crystal & space group & method & remark & ΔE$_{mix}$ vs. Immm Pb$_{5}$SSe$_{4}$ and Immm Pb$_{5}$STe$_{4}$ [meV atom⁻¹] \\
\hline
Pb$_{5}$STe$_{2}$Se$_{2}$ & Imm2, no. 44 & GGA-PBEsol & doubtful: the cell and its end members may not have kept one structure & 16.18 \\